DFT results

1. Mg2Au (P4/nmm): r²SCAN magnetic moment per atom 0.0 Bohr magnetons per atom
2. Cs3GaSb2 (Immm): r²SCAN magnetic moment per atom 0.0 Bohr magnetons per atom